DFT results

[PBEsol+DMFT] VS2 (space group P63mc) (remark: not the ground state): maximum PM-phase persistent d-shell moment = 0.428 Bohr magnetons, instantaneous d-shell moment (maximum over sites) = 1.838 Bohr magnetons, ratio of the quasiparticle effective mass to the band mass = 1.429
[DFT-r2SCAN] BaSr3H4N4 (space group Imm2) (remark: without LO-TO splitting): ω_max(Γ) = 3271 cm^-1